Computed values

Task: estimate the CCSD(T)//PBE0-D3(BJ) result for the gas-phase reaction SiH3(OMe) → SiH2(OMe) + H.
Answer: reaction enthalpy for bond cleavage at 298 K 387.9 kJ/mol

Task: estimate the r2SCAN-D4//PBE0-D3(BJ) result for the gas-phase reaction Ge(NMe2)3(OH) → Ge(NMe2)2(OH) + NMe2 (remark: not checked against measurements).
Answer: reaction enthalpy for bond cleavage at 298 K 261.4 kJ/mol

Task: estimate the r2SCAN-D4//PBE0-D3(BJ) result for the gas-phase reaction Hf(OMe)3(OSiMe3) → Hf(OMe)3 + OSiMe3 (remark: not checked against measurements).
Answer: reaction enthalpy for bond cleavage at 298 K 541.9 kJ/mol

Q: What does ωB97M-V//PBE0-D3(BJ) give for the gas-phase reaction Zn(CF3)Cl → ZnCl + CF3 (remark: this method missed its lab check)?
A: The reaction enthalpy for bond cleavage at 298 K is 302.9 kJ/mol, the Gibbs free energy of reaction at 298 K and 1 bar is 254 kJ/mol, the Gibbs free energy of reaction at 500 K and 1 bar is 220 kJ/mol and the Gibbs free energy of reaction at 700 K and 1 bar is 186 kJ/mol.

Task: estimate the CCSD(T)//PBE0-D3(BJ) result for the gas-phase reaction MoI2 → MoI + I.
Answer: reaction enthalpy for bond cleavage at 298 K 249.8 kJ/mol

Task: estimate the ωB97M(2)//PBE0-D3(BJ) result for the gas-phase reaction Zr(NiPr2)4 → Zr(NiPr2)3 + NiPr2 (remark: not checked against measurements; the functionals disagree widely).
Answer: reaction enthalpy for bond cleavage at 298 K 342.8 kJ/mol

Task: estimate the ωB97M-V//PBE0-D3(BJ) result for the gas-phase reaction TiF4(NH2Me) → TiF4 + MeNH2 (remark: not checked against measurements).
Answer: reaction enthalpy for bond cleavage at 298 K 85.9 kJ/mol, Gibbs free energy of reaction at 298 K and 1 bar 42 kJ/mol, Gibbs free energy of reaction at 500 K and 1 bar 12 kJ/mol and Gibbs free energy of reaction at 700 K and 1 bar -18 kJ/mol

Task: estimate the r2SCAN-D4//PBE0-D3(BJ) result for the gas-phase reaction Ga(NiPr2)3 → Ga(NiPr2)2 + NiPr2 (remark: not checked against measurements).
Answer: reaction enthalpy for bond cleavage at 298 K 250.3 kJ/mol

Q: What does ωB97M(2)//PBE0-D3(BJ) give for the gas-phase reaction AlH3(CO) → AlH3 + CO (remark: this method missed its lab check)?
A: The reaction enthalpy for bond cleavage at 298 K is 41.2 kJ/mol.

Q: What does PBE0-D3(BJ) give for the gas-phase reaction HfHCl3 → HfCl3 + H (remark: not checked against measurements)?
A: The reaction enthalpy for bond cleavage at 298 K is 305.9 kJ/mol and the reaction entropy at 298 K and 1 bar is 112 J/(mol K).

Q: What does CCSD(T)//PBE0-D3(BJ) give for the gas-phase reaction TaCl → Ta + Cl (remark: spin-orbit coupling is treated only roughly; a ground state's spin is unsure; a large T1 diagnostic; the program warned about an electronic state)?
A: The reaction enthalpy for bond cleavage at 298 K is 380.6 kJ/mol.

Q: What does CCSD(T)//PBE0-D3(BJ) give for the gas-phase reaction Ta(OH)2 → Ta(OH) + OH (remark: not checked against measurements; a ground state's spin is unsure; spin-orbit coupling is treated only roughly; a large T1 diagnostic; the program warned about an electronic state)?
A: The reaction enthalpy for bond cleavage at 298 K is 566.7 kJ/mol.